Simulation summary

When Al–Br bond cleavage (Al(N(CH3)2)3Br* → Al(N(CH3)2)3* + Br*) on the Al termination of γ-TiAl(110) is calculated with rev-vdW-DF2, the stretched Al-Br bond length in the TS geometry (bond breaking) is 3.18 angstrom, the TS imaginary mode frequency with a frozen slab (absolute value) is 57 cm-1, the q_ads(TS), net Bader charge is -1.23 e and the ZPE(TS) − ZPE(reactant state) is -0.05 eV.

We ran rev-vdW-DF2 on the dissociation of adsorbed Al(CH3)Br into adsorbed Al(CH3) and Br on the Al/Sc-terminated Al3Sc(111) surface and found that its stretched Al-Br bond length in the TS geometry (bond breaking) is 3.33 angstrom, its TS imaginary mode frequency with a frozen slab (absolute value) is 32 cm-1 and its ZPE(TS) − ZPE(reactant state) is -0.01 eV.